Calculated properties

Task: estimate the r²SCAN result for Mn₂TiV₃(PO₄)₆ (space group No. 146).
Answer: magnetisation 0.13 T and spin polarisation at Fermi level -100 %